Computed values

Σ21 (541)[-111] symmetric tilt grain boundary in bcc Mo
functional: r²SCAN
shortest Mo-Mo distance: 2.45 Å

Σ19 (32-50) twin boundary in WC-type MoP
functional: r²SCAN
shortest Mo-Mo distance: 2.89 Å
shortest Mo-P distance: 2.32 Å
shortest P-P distance: 2.66 Å

[010]-tilt symmetric (203) grain boundary in MoSi2 (C11b structure)
functional: r²SCAN
shortest Mo-Mo distance: 3.10 Å
shortest Mo-Si distance: 2.42 Å
shortest Si-Si distance: 2.23 Å